Relaxed structures from a DFT study of the reaction MoBr4* → MoBr3* + Br* on Mo(110) precovered with 10.7 O per nm²

They can include metastable forms and reference structures, such as a clean host or a free molecule. Learned potentials proposed many of the starting structures, and made any amorphous part.

A slab (Mo64O12), relaxed in rev-vdW-DF2 with the first 32 atoms held:
76
Lattice="10.9074 0 0 -3.6358 10.2836 0 0 0 25" pbc="T T F"
Mo 0 0 6
Mo 2.727 0 6
Mo 5.454 0 6
Mo 8.181 0 6
Mo -0.909 2.571 6
Mo 1.818 2.571 6
Mo 4.545 2.571 6
Mo 7.272 2.571 6
Mo -1.818 5.142 6
Mo 0.909 5.142 6
Mo 3.636 5.142 6
Mo 6.363 5.142 6
Mo -2.727 7.713 6
Mo 0 7.713 6
Mo 2.727 7.713 6
Mo 5.454 7.713 6
Mo 0.909 1.285 8.226
Mo 3.636 1.285 8.226
Mo 6.363 1.285 8.226
Mo 9.089 1.285 8.226
Mo 0 3.856 8.226
Mo 2.727 3.856 8.226
Mo 5.454 3.856 8.226
Mo 8.181 3.856 8.226
Mo -0.909 6.427 8.226
Mo 1.818 6.427 8.226
Mo 4.545 6.427 8.226
Mo 7.272 6.427 8.226
Mo -1.818 8.998 8.226
Mo 0.909 8.998 8.226
Mo 3.636 8.998 8.226
Mo 6.363 8.998 8.226
Mo 7.292 2.549 10.438
Mo 4.562 2.568 10.446
Mo 6.402 5.129 10.428
Mo 1.861 2.542 10.481
Mo -0.878 2.551 10.458
Mo -1.798 5.11 10.47
Mo 0.948 5.111 10.5
Mo 3.682 5.119 10.479
Mo -2.716 7.698 10.486
Mo 0.021 7.691 10.485
Mo 2.767 7.686 10.492
Mo 5.471 7.711 10.475
Mo -3.625 10.276 10.48
Mo -0.905 10.27 10.464
Mo 1.837 10.265 10.459
Mo 4.571 10.278 10.479
Mo 6.374 1.242 12.571
Mo 5.613 3.797 12.636
Mo 3.681 1.102 12.702
Mo 9.076 1.293 12.689
Mo 2.896 3.747 12.749
Mo 0.156 3.836 12.654
Mo 8.28 3.879 12.661
Mo 1.963 6.306 12.729
Mo -0.796 6.384 12.732
Mo 4.733 6.351 12.706
Mo 7.378 6.402 12.67
Mo -1.766 8.937 12.727
Mo 0.944 8.87 12.66
Mo 6.404 8.948 12.726
Mo 0.904 1.252 12.751
Mo 3.622 8.969 12.754
O 4.436 2.68 13.808
O 2.288 0.297 13.909
O 7.62 0.395 13.859
O 10.367 0.369 13.89
O 1.421 2.885 13.878
O 0.51 5.427 13.897
O 3.348 5.375 13.88
O 8.677 5.41 13.879
O -0.421 8.032 13.907
O 2.248 7.997 13.894
O 4.986 7.981 13.88
O 7.706 7.985 13.896
